Calculated properties

Crystal	Space group	Method	Result
orthorhombic La3Pt2Ge3 (lanthanum platinum germanide)	Cmcm, orthorhombic	r2SCAN meta-GGA	worst-axis ρ_0λ 160 ×10⁻¹⁶ Ω m²
tetragonal intermetallic Sm5Tl3	I4/mcm, tetragonal	r2SCAN meta-GGA	worst-axis ρ_0λ 72.6 ×10⁻¹⁶ Ω m²; degree of spin polarization of the current 18 %
tetragonal intermetallic CaLa2Zn2	P4/mbm, tetragonal	r2SCAN meta-GGA	worst-axis ρ_0λ 32.5 ×10⁻¹⁶ Ω m²; degree of spin polarization of the current -12 %
orthorhombic intermetallic FeNiPt4	Cmmm, orthorhombic	r2SCAN meta-GGA	worst-axis ρ_0λ 12.2 ×10⁻¹⁶ Ω m²; degree of spin polarization of the current 43 %
tetragonal intermetallic La2PtZn4Ga3	P-4m2, tetragonal	r2SCAN meta-GGA	worst-axis ρ_0λ 16.9 ×10⁻¹⁶ Ω m²
orthorhombic intermetallic Zr2Ir2Ga	Immm, orthorhombic	r2SCAN meta-GGA	worst-axis ρ_0λ 18.3 ×10⁻¹⁶ Ω m²
hexagonal TbCuGe (terbium copper germanide)	P63mc, hexagonal	r2SCAN meta-GGA	worst-axis ρ_0λ 94.7 ×10⁻¹⁶ Ω m²
D023-vanadium trialuminide	-	r2SCAN meta-GGA	worst-axis ρ_0λ 27.3 ×10⁻¹⁶ Ω m²